| compound | symmetry | case | theory | remark | result |
|---|---|---|---|---|---|
| tetragonal ZrSiO4 | I4_1/amd | P substituting for Si, charge -2, spin 1/2, about C1 symmetry, nucleus: O with 1 Si at 1.67 Å and 2 Zr at 2.12 to 2.14 Å, 2.72 Å from the atom with the most spin | DD-PBE0 on HSE06 geometries | this charge is never the stable one | isotropic ¹⁷O hyperfine coupling a -17.2 MHz; axial ¹⁷O hyperfine coupling b (A∥ = a + 2b) -1.74 MHz; quadrupole coupling eQVzz/h of ¹⁷O -2.38 MHz; net spin on the atom (in its Voronoi cell) 0.012 electrons |
| β-Si3N4(0001) with 6.0 OH and 6.0 NH per nm² | - | ordered monolayer of the silanetriol C7H10O3Si (O-H* + R-Si(OH)3 → O-Si(OH)2R* + H2O, R = benzyl) | optB88-vdW on rev-vdW-DF2 geometries | not checked against measurements; the silanes aren't cross-linked; the uncoated surface has a lower, rebuilt form; a small difference, which magnifies errors | reaction energy per added molecule (on going from 2.00 to 4.00 per nm², negative if favourable) -1.0 eV |
| a 4-atom In cluster on bare RuO2(110) | - | lowest form found, unreacted with the surface | PBEsol | the same calculation in r2SCAN+rVV10 missed its lab check; the slab's magnetism may be an artefact | binding energy per atom against isolated adatoms (positive if bound) -0.01 eV; energy to detach one atom as an isolated adatom 0.00 eV; binding energy per atom against free atoms (positive if bound) 3.07 eV; energy to split into adsorbed clusters of 2 and 2 atoms -0.13 eV |
| hydroxylated bixbyite In2O3(111), with 3.4 bridging OH per nm² | - | reaction O-Sn(OMe)3* + H2O → O-Sn(OH)(OMe)2* + MeOH (co-reactant's ligand exchange; following O-H* + Sn(OMe)4 → O-Sn(OMe)3* + MeOH; the grafted Sn is bonded to two O of the surface), 1.78 nm² cell | transition-state theory on RPBE//r²SCAN+rVV10 | r2SCAN+rVV10 missed its lab check on barriers; the barrier may be largely the molecule's release from another site | log10 of the rate of crossing the barrier in s⁻¹ (from the gas at 1 Torr, per free site, 300 °C) 0.3; log10 of the rate of crossing the barrier in s⁻¹ (from the gas at 1 Torr, per free site, 400 °C) 0.5; log10 of the rate constant of crossing the barrier in s⁻¹ (from the adsorbed state, 100 °C) 2.7; log10 of the rate constant of crossing the barrier in s⁻¹ (from the adsorbed state, 200 °C) 4.7; log10 of the rate constant of crossing the barrier in s⁻¹ (from the adsorbed state, 300 °C) 6.0; log10 of the rate constant of crossing the barrier in s⁻¹ (from the adsorbed state, 400 °C) 6.9 |